First-principles data

| Crystal | System | Method | Smallest bonded Si–H distance [Å] | max. Si-H bond distance [Å] | r(Si_ads–Cu_surf) [Å] | Vertical position with respect to the top non-H surface atom prior to adsorption [Å] |
|---|---|---|---|---|---|---|
| adsorbate-free Cu (111) facet | Si atom (bonded to 4 H, and to 2 Cu of the surface) of intact adsorbed SiH4, θ = 1.14 nm⁻² | r²SCAN+rVV10 | 1.49 | 1.68 | 2.36 | 2.1 |